rhombohedral indium monoselenide (0001) grown on cubic aluminum arsenide (111)A
functional: r2SCAN+rVV10 with HSE06 band edges
VBO (InSe relative to AlAs): -1.11 eV
CBO (InSe relative to AlAs): -1.96 eV

titanium disilicide (021) [Cmcm]/CaF2-type nickel disilicide (110) interface
functional: r2SCAN+rVV10
interfacial work of separation: 2.23 J/m²
shortest interfacial contact distance: 2.17 Å
contact potential difference Φ(TiSi₂) − Φ(NiSi₂): 0.18 eV